Calculated properties

t-ZrO2 (space group P42/nmc) co-doped with 6.25% Al and 6.25% Sc on cation sites plus 3.12% compensating V_O per O site, relaxed lattice parameters and positions (zero stress), one Zr28Al2Sc2O62 SQS, no configurational averaging by r2SCAN+rVV10 (remark: not checked against measurements; the tetragonal cell is distorted, and is tetragonal only on average) -> minimum pseudocubic lattice parameter 5.076 Å, intermediate pseudocubic lattice parameter 5.083 Å, longest pseudocubic axis 5.155 Å
t-ZrO2 (space group P42/nmc) co-doped with 12.5% Gd and 6.25% Ce on cation sites plus 3.12% compensating V_O per O site, relaxed lattice parameters and positions (zero stress), one Zr26Gd4Ce2O62 SQS, no configurational averaging by LDA (remark: not checked against measurements) -> minimum pseudocubic lattice parameter 5.096 Å, intermediate pseudocubic lattice parameter 5.113 Å, longest pseudocubic axis 5.120 Å
ZrO2:La (12.5 cat%) in the monoclinic P21/c phase with compensating V_O on 3.12% of sites, relaxed lattice parameters and positions (zero stress), one Zr28La4O62 SQS, no configurational averaging by HSE06 (remark: not checked against measurements) -> minimum pseudocubic lattice parameter 5.225 Å, intermediate pseudocubic lattice parameter 5.254 Å, longest pseudocubic axis 5.378 Å
antipolar ZrO2 (orthorhombic, Pbca, No. 61) with cation-site occupancies of 3.12% Gd and 3.12% Sc and a compensating O-site vacancy fraction of 1.56%, relaxed lattice parameters and positions (zero stress), one Zr30GdScO63 SQS, no configurational averaging by r2SCAN+rVV10 (remark: not checked against measurements) -> minimum pseudocubic lattice parameter 5.039 Å, intermediate pseudocubic lattice parameter 5.104 Å, longest pseudocubic axis 5.264 Å
monoclinic (P21/c) ZrO2 with V on 12.5% of the cation sites and compensating vacancies on 3.12% of the cation sites, stress-free, one quasi-random Zr27V4O64 cell by r2SCAN (remark: not checked against measurements) -> minimum pseudocubic lattice parameter 5.113 Å, intermediate pseudocubic lattice parameter 5.153 Å, longest pseudocubic axis 5.374 Å
Ge-substituted Pbca ZrO2 (antipolar orthorhombic), Ge/(all cations) = 6.25%, coherent with the (111) plane of the polar phase at -1% biaxial strain, in its own most stable orientation, one SQS supercell (Zr30Ge2O64) by r2SCAN+rVV10 (remark: not checked against measurements) -> minimum pseudocubic lattice parameter 5.014 Å, intermediate pseudocubic lattice parameter 5.053 Å, longest pseudocubic axis 5.238 Å
HfO2:Mg (3.12 cat%) in the monoclinic P21/c phase with compensating V_O on 1.56% of sites, coherent with the (001) plane of the polar phase at -3% biaxial strain, in its own most stable orientation, one SQS supercell (Hf31MgO63) by r2SCAN (remark: not checked against measurements) -> minimum pseudocubic lattice parameter 4.877 Å, intermediate pseudocubic lattice parameter 5.082 Å, longest pseudocubic axis 5.406 Å
Si-doped tetragonal ZrO2 (P42/nmc) with 6.25% of the cation sites substituted, coherent with the (001) plane of the polar phase at 0% biaxial strain, in its own most stable orientation, one SQS supercell (Zr30Si2O64) by r2SCAN+rVV10 (remark: not checked against measurements; the tetragonal cell is distorted, and is tetragonal only on average) -> minimum pseudocubic lattice parameter 5.049 Å, intermediate pseudocubic lattice parameter 5.056 Å, longest pseudocubic axis 5.306 Å
non-polar orthorhombic (Pbcn) HfO2 with Ti on 6.25% of the cation sites, clamped to the polar phase's (111) plane at +2% biaxial strain, in its own lowest orientation, one quasi-random Hf30Ti2O64 cell by r2SCAN (remark: not checked against measurements) -> minimum pseudocubic lattice parameter 4.982 Å, intermediate pseudocubic lattice parameter 5.168 Å, longest pseudocubic axis 5.558 Å
Si-doped Pbcn HfO2 (6.25 cat.% Si), coherent with the (111) plane of the polar phase at +3% biaxial strain, in its own most stable orientation, one SQS supercell (Hf30Si2O64) by PBEsol (remark: not checked against measurements) -> minimum pseudocubic lattice parameter 4.958 Å, intermediate pseudocubic lattice parameter 5.142 Å, longest pseudocubic axis 5.554 Å
t-phase Hf0.5Zr0.5O2 (space group P42/nmc), coherent with the (001) plane of the polar phase at -3% biaxial strain, in its own most stable orientation, one SQS supercell (Hf16Zr16O64) by LDA (remark: not checked against measurements) -> minimum pseudocubic lattice parameter 4.847 Å, intermediate pseudocubic lattice parameter 5.042 Å, longest pseudocubic axis 5.151 Å
Hf0.5Zr0.5O2, tetragonal, S.G. P42/nmc, cation sites 6.25% La and 6.25% P, relaxed lattice parameters and positions (zero stress), one Hf14Zr14La2P2O64 SQS, no configurational averaging by HSE06 (remark: not checked against measurements; the tetragonal cell is distorted, and is tetragonal only on average) -> minimum pseudocubic lattice parameter 5.108 Å, intermediate pseudocubic lattice parameter 5.133 Å, longest pseudocubic axis 5.218 Å
t-HfO2:Sc (P42/nmc) with 6.25% Sc on the cation sublattice and 1.56% charge-compensating V_O on the O sublattice, coherent with the (111) plane of the polar phase at -2% biaxial strain, in its own most stable orientation, one SQS supercell (Hf30Sc2O63) by PBEsol (remark: not checked against measurements; the tetragonal cell is distorted, and is tetragonal only on average) -> minimum pseudocubic lattice parameter 5.059 Å, intermediate pseudocubic lattice parameter 5.063 Å, longest pseudocubic axis 5.180 Å
HfO2:Ba (9.38 cat%) in the monoclinic P21/c phase with compensating V_O on 4.69% of sites, relaxed lattice parameters and positions (zero stress), one Hf29Ba3O61 SQS, no configurational averaging by LDA (remark: not checked against measurements) -> minimum pseudocubic lattice parameter 5.064 Å, intermediate pseudocubic lattice parameter 5.191 Å, longest pseudocubic axis 5.267 Å
t-Hf0.5Zr0.5O2:Al (P42/nmc) with 6.25% Al on the cation sublattice and 1.56% charge-compensating V_O on the O sublattice, relaxed lattice parameters and positions (zero stress), one Hf15Zr15Al2O63 SQS, no configurational averaging by PBEsol (remark: not checked against measurements) -> minimum pseudocubic lattice parameter 5.044 Å, intermediate pseudocubic lattice parameter 5.047 Å, longest pseudocubic axis 5.170 Å
monoclinic P21/c Hf0.5Zr0.5O2 with uncompensated V_O on 1.56% of the O sites, coherent with the (001) plane of the polar phase at +2% biaxial strain, in its own most stable orientation, one SQS supercell (Hf16Zr16O63) by LDA (remark: not checked against measurements) -> minimum pseudocubic lattice parameter 5.090 Å, intermediate pseudocubic lattice parameter 5.097 Å, longest pseudocubic axis 5.301 Å
Hf0.5Zr0.5O2:Be (3.12 cat%) in the monoclinic P21/c phase with compensating V_O on 1.56% of sites, relaxed lattice parameters and positions (zero stress), one Zr16Hf15BeO63 SQS, no configurational averaging by LDA (remark: not checked against measurements) -> minimum pseudocubic lattice parameter 5.059 Å, intermediate pseudocubic lattice parameter 5.154 Å, longest pseudocubic axis 5.235 Å
t-Hf0.5Zr0.5O2:Y (P42/nmc) with 6.25% Y on the cation sublattice and 1.56% charge-compensating V_O on the O sublattice, coherent with the (001) plane of the polar phase at +1% biaxial strain, in its own most stable orientation, one SQS supercell (Hf15Zr15Y2O63) by r2SCAN (remark: not checked against measurements; the tetragonal cell is distorted, and is tetragonal only on average) -> minimum pseudocubic lattice parameter 5.092 Å, intermediate pseudocubic lattice parameter 5.117 Å, longest pseudocubic axis 5.331 Å
monoclinic ZrO2, space group P21/c, with Si on 6.25% and Sn on 6.25% of cation sites, relaxed lattice parameters and positions (zero stress), one Zr28Si2Sn2O64 SQS, no configurational averaging by r2SCAN (remark: not checked against measurements; the monoclinic phase is strongly distorted; a more distorted form of the stress-free monoclinic phase is lower) -> minimum pseudocubic lattice parameter 5.123 Å, intermediate pseudocubic lattice parameter 5.130 Å, longest pseudocubic axis 5.394 Å
antipolar orthorhombic (Pbca) ZrO2 with Lu on 3.12% of the cation sites and Ta on 3.12% of the cation sites, stress-free, one quasi-random Zr30LuTaO64 cell by PBEsol (remark: not checked against measurements) -> minimum pseudocubic lattice parameter 5.022 Å, intermediate pseudocubic lattice parameter 5.072 Å, longest pseudocubic axis 5.247 Å
HfO2:La (6.25 cat%) in the monoclinic P21/c phase with compensating V_O on 1.56% of sites, coherent with the (001) plane of the polar phase at -1% biaxial strain, in its own most stable orientation, one SQS supercell (Hf30La2O63) by r2SCAN+rVV10 (remark: not checked against measurements) -> minimum pseudocubic lattice parameter 4.993 Å, intermediate pseudocubic lattice parameter 5.211 Å, longest pseudocubic axis 5.300 Å
polar o-ZrO2 with 6.25% of the cations replaced by Ti, coherent with the (001) plane of the polar phase at +2% biaxial strain, in its own most stable orientation, one SQS supercell (Zr30Ti2O64) by LDA (remark: not checked against measurements) -> minimum pseudocubic lattice parameter 4.935 Å, intermediate pseudocubic lattice parameter 5.095 Å, longest pseudocubic axis 5.305 Å
t-ZrO2:Pb (P42/nmc) with 3.12% Pb on the cation sublattice and 1.56% charge-compensating V_O on the O sublattice, relaxed lattice parameters and positions (zero stress), one Zr31PbO63 SQS, no configurational averaging by r2SCAN+rVV10 (remark: not checked against measurements) -> minimum pseudocubic lattice parameter 5.093 Å, intermediate pseudocubic lattice parameter 5.093 Å, longest pseudocubic axis 5.213 Å
t-ZrO2:Er (P42/nmc) with 6.25% Er on the cation sublattice and 1.56% charge-compensating V_O on the O sublattice, coherent with the (111) plane of the polar phase at +2% biaxial strain, in its own most stable orientation, one SQS supercell (Zr30Er2O63) by PBEsol (remark: not checked against measurements; the tetragonal cell is distorted, and is tetragonal only on average) -> minimum pseudocubic lattice parameter 5.112 Å, intermediate pseudocubic lattice parameter 5.131 Å, longest pseudocubic axis 5.221 Å